1. ZnPtCe [Pnma]: DFT-r2SCAN (remark: the magnetic order is undecided) largest atomic moment 0.90 μB, magnetisation 0.19 T, size of the spin polarisation at Fermi level 50 %, lead of parallel spins over the best other order 0.0 meV per magnetic atom
2. ZrCu2Sr2S5 [C2/m]: DFT-r2SCAN volume 20.7 Å³ per atom
3. LaYO4 [Cm]: r2SCAN0 net magnetic moment 0.00 μB per atom
4. Ga2Y4O [P2_1/m]: DFT-HSE06 computed band gap 0.00 eV
5. Nb3ZrC4 [I4/mmm]: DFT-r2SCAN density 7.45 g/cm³, energy above competing phases 20 meV/atom, cohesive energy 7.66 eV/atom, states at Fermi level 0.34 per eV per atom
6. MnSrS2 [Pnma]: time-dependent r2SCAN main peak of electron energy loss by TDDFT 17.1 eV
7. Y2BaF8 [C2/m], (0 2 1) surface plane: DFT-r2SCAN surface energy 0.67 J/m²
8. orthorhombic TiCaO3 [Pnma]: G0W0@r2SCAN, before the exciton computed band gap by G0W0, before the exciton 4.26 eV
9. BaAuSn [Imm2]: the Boltzmann equation for a metal (r2SCAN, scaled by Ziman's formula, with PBEsol's spin-orbit correction) phonon-limited resistivity at 77 K by Ziman's formula in r2SCAN, with any correction for spin-orbit coupling 13.08 μΩ cm
10. chalcopyrite CdSiAs2 [I-42d]: the Wannier-Mott model (on r2SCAN's masses and permittivity) (remark: by the Wannier-Mott model) computed binding energy of the exciton that the optical gap counts 0.01 eV
11. MgBi4O9 [P2/c], (1 1 1) surface plane: DFT-r2SCAN surface energy 0.56 J/m²
12. Heusler AlZrCu2, gap: HSE06, wavelength: 365, period: 100, width: 30, height: 150: Meep, on PBEsol wire-grid extinction ratio at 365 nm 37.7 dB, wire-grid transmittance at 365 nm 63 %
13. Pt3Ru [P4/mmm]: DFT-r2SCAN spin polarisation of the current, negative for the minority spin 0.00 %, lowest plasma frequency of any direction 5.89 eV, highest plasma frequency of any direction 7.42 eV, resistivity times mean free path 5.5 10⁻¹⁶ Ω m², resistivity times mean free path, along the best axis 4.8 10⁻¹⁶ Ω m², resistivity times mean free path, along the worst axis 7.9 10⁻¹⁶ Ω m²
14. Ga4Ho3 [Immm]: r2SCAN+rVV10 (remark: 4f moments left out; the magnetic order is undecided) largest atomic moment 0.11 μB, magnetisation 0.05 T, size of the spin polarisation at Fermi level 28 %
15. Rh2CaSi2 [I4/mmm]: DFT-r2SCAN net magnetic moment 0.00 μB per atom
16. BaLa2Te3 [P-3m1]: DFT-r2SCAN bulk modulus 47 GPa